Simulation summary

With r2SCAN+rVV10, we obtain for the tetragonal MnIr(110)/cubic TmTl(110) interface, fit 4 a work of separation of 3.31 J/m², a shortest distance across of 2.64 Å and a contact potential of 1.12 eV.

Calculations on Pmn21 Te2SO7(010) on P63/mmc BaAgP(10-10) with r2SCAN+rVV10 yield a work of separation of 0.742 J/m², a shortest distance across of 2.72 Å and an interface dipole of 0.940 eV.